First-principles data

Calculations on the Be_Ga-Ca_Ga associate in β-gallium oxide (lowest-energy configuration for each charge state) with r2SCAN meta-GGA (remark: the supercell may bias an open shell's anisotropy; not checked against measurements) yield a dE_f/dε_∥ ((001) biaxial strain, tension positive, charge state -1, EF = E_VBM) of -108 meV/% and a linear coefficient of E_f(ε) for uniaxial stress in the [100] direction, ε > 0 in tension, charge state -1, εF at the VBM of -39 meV/%. Calculations on the Mg_Hf-W_Hf associate in ordered Hf₀.₅Zr₀.₅O₂ in Pc (chemically ordered alloy, most stable configuration at every charge state) with r2SCAN meta-GGA (remark: the supercell may bias an open shell's anisotropy; not checked against measurements) yield a dE_f/dε_∥ ((001) biaxial strain, tension positive, charge state -1, EF = E_VBM) of 56 meV/% and a linear coefficient of E_f(ε) for uniaxial stress in the [100] direction, ε > 0 in tension, charge state -1, εF at the VBM of 30 meV/%.